When a Cl atom (in Cl5Ga2; bonded to Ga; accepting an H bond from O; Cl-Ga 2.18 Å; one of 2 alike) of the adsorbed product of the step O-H* + Ga2Cl6 → O-Ga2Cl5* + HCl on hydroxylated α-Al₂O₃(0001) surface with 15.3 bridging OH groups per nm² (adsorption density 0.73 nm⁻²) is calculated with r²SCAN+rVV10 (remark: the product may have lower forms), the H-to-acceptor distance in the hydrogen bond received from oxygen is 2.18 Å and the perpendicular height above the outermost heavy atom of the adsorbate-free substrate is 2.8 Å.